First-principles data

## VNi6Si (space group P4/mmm)
DFT (r2SCAN) results
magnetic polarization J: 0.057 T
spin polarization at EF: 44 %

## TlNp2Br6 (space group C2/m)
r2SCAN+rVV10 results
magnetic polarization J: 0.31 T

## Fe5Pt6Cu (space group Cmmm)
DFT (r2SCAN) results
magnetic polarization J: 1.31 T
spin polarization at EF: -45 %

## UCo3 (space group R-3m)
DFT (r2SCAN) results
magnetic polarization J: 0.29 T
spin polarization at EF: -49 %